1. In2B3N5 (space group Cm), neutral vacant nitrogen site (site 5 of 5), 30-atom simulation cell, with respect to the elemental phases: DFT-r2SCAN defect formation energy 4.38 eV
2. TiW3 (space group Fm-3m), neutral Ti vacancy, 32-atom cell, W-rich: SCAN+rVV10 (remark: doubtful: it includes the strain energy of another functional's geometry) defect formation energy 3.69 eV
3. Hf3TiIr12 (space group P4/mmm), neutral vacant hafnium site (site 1 of 2), 32-atom simulation cell, with respect to the elemental phases: DFT-r2SCAN defect formation energy 6.30 eV
4. AgCu8Se6 (space group R-3), neutral vacant copper site (7-fold site), 30-atom simulation cell, with respect to the elemental phases: PET-OMat-S (machine-learned potential) defect formation energy 0.09 eV
5. SrAg7Zn5 (space group C2), neutral vacant silver site (next to 7 Ag, 1 Sr and 6 Zn), 26-atom simulation cell, with respect to the elemental phases: DFT-PBEsol defect formation energy 0.97 eV
6. magnesium boronitride (space group P4/mmm), neutral interstitial boron, 56-atom simulation cell, with respect to the elemental phases: DFT-PBEsol defect formation energy 1.53 eV
7. orthorhombic UB2C, neutral carbon-on-boron antisite defect, 32-atom simulation cell, with respect to the elemental phases: DFT-PBEsol defect formation energy 1.05 eV
8. AuCu4In (space group F-43m), neutral vacant copper site, 24-atom simulation cell, with respect to the elemental phases: LAK (remark: doubtful: it includes the strain energy of another functional's geometry) defect formation energy 0.31 eV
9. MgCd5S6 (space group R3), neutral fluorine in an interstitial position, 24-atom simulation cell, with respect to the elemental phases: DFT-r2SCAN defect formation energy -1.68 eV
10. HfTi4C2N3 (space group C2/m), neutral vacant nitrogen site (next to 2 Hf and 4 Ti), 30-atom simulation cell, with respect to the elemental phases: DFT-HSE06 (remark: doubtful: it includes the strain energy of another functional's geometry) defect formation energy 2.77 eV
11. La3Rh2In3 (space group P-1), neutral vacant lanthanum site (14-fold site), 32-atom simulation cell, with respect to the elemental phases: PET-OMat-S (machine-learned potential) defect formation energy 2.29 eV
12. L12 zirconium trialuminide (space group Pm-3m), neutral zirconium-on-aluminum antisite defect, 32-atom cell, Al-rich growth conditions: N12 defect formation energy 2.58 eV
13. In3Ga3Al2P8 (space group Pmm2), neutral Al-on-In antisite (site 2 of 2), 64-atom cell, from the pure elements: MS0 (remark: doubtful: it includes the strain energy of another functional's geometry) defect formation energy -1.30 eV
14. TaNb7 (space group I4/mmm), neutral vacant niobium site (site 3 of 3), 32-atom cell, Ta-rich growth conditions: DFT-PBEsol defect formation energy 3.02 eV
15. CoCuAl4 (space group P3m1), neutral vacant cobalt site, 24-atom simulation cell, with respect to the elemental phases: vdW-DF-C09 (remark: doubtful: it includes the strain energy of another functional's geometry) defect formation energy 1.40 eV
16. LaY3O6 (space group R3), neutral vacant lanthanum site, 70-atom simulation cell, with respect to the elemental phases: r2SCAN+rVV10 defect formation energy 13.21 eV
17. ScIn6GaN8 (space group C2/m), neutral Sc-on-In antisite (site 3 of 3), 32-atom cell, from the pure elements: DFT-HSE06 (remark: doubtful: it includes the strain energy of another functional's geometry) defect formation energy -4.57 eV
18. Sc7InN8 (space group Pmmm), neutral indium-on-scandium antisite defect (site 1 of 4), 32-atom simulation cell, with respect to the elemental phases: DFT-r2SCAN defect formation energy 4.79 eV
19. Cd4HgS3Te2 (space group Cm), neutral vacant sulfur site (site 1 of 3), 30-atom simulation cell, with respect to the elemental phases: r2SCAN+SOC (remark: doubtful: it includes the strain energy of another functional's geometry) defect formation energy 3.05 eV
20. BiSb5Se3Te6 (space group P3m1), neutral bismuth-on-selenium antisite defect (next to 6 Sb), 45-atom simulation cell, with respect to the elemental phases: MS-B86bl (remark: doubtful: it includes the strain energy of another functional's geometry) defect formation energy 1.44 eV
21. CdSn7O8 (space group Pmm2), neutral hydrogen in an interstitial position, 32-atom simulation cell, with respect to the elemental phases: r2SCAN-L (remark: doubtful: it includes the strain energy of another functional's geometry) defect formation energy 0.06 eV
22. Ga4Te2SeS, neutral Ga vacancy (site 6 of 8) in a sheet, 32-atom cell, from the pure elements: PBEsol+D3 (remark: doubtful: it includes the strain energy of another functional's geometry) defect formation energy 1.99 eV
23. Hf6MoAl (space group C2/m), neutral aluminum-on-hafnium antisite defect (12-fold site), 32-atom simulation cell, with respect to the elemental phases: DFT-PBEsol defect formation energy -0.51 eV
24. La12Y3In (space group P4/mmm), neutral interstitial indium, 32-atom simulation cell, with respect to the elemental phases: DFT-r2SCAN defect formation energy -0.10 eV